r²SCAN with HSE06 band edges gives a La-for-Ca substitution (La<sub>Ca</sub>) in Sr<sub>6</sub>CaZr(BO<sub>3</sub>)<sub>6</sub> (R-3) (remark: further charges may be stable) an E(+1/0) - E<sub>VBM</sub> of 4.48 eV and a donor ionization energy (+1/0) of 1.60 eV.